Computed values

[r2SCAN meta-GGA] Nb4TaVC2N4 [Cm], +2% uniaxial strain along [100]: maximum distance from Ta to its first-shell neighbors = 2.221 Å, average lateral strain = -0.474 %
[DFT (PBEsol)] TaNb3AsP3 [Cm], +1% biaxial strain in the (001) plane: maximum distance from Ta to its first-shell neighbors = 2.603 Å, perpendicular strain ε⊥ along the (001) normal = -0.818 %
[r2SCAN meta-GGA] TaNb7N8 [Pmm2], +1.5% uniaxial strain along [010]: maximum distance from Ta to its first-shell neighbors = 2.212 Å, average lateral strain = -0.280 %
[rev-vdW-DF2] CrTaTe4 [P2/m], +2% uniaxial strain along [010]: maximum distance from Ta to its first-shell neighbors = 2.809 Å, average lateral strain = -0.774 %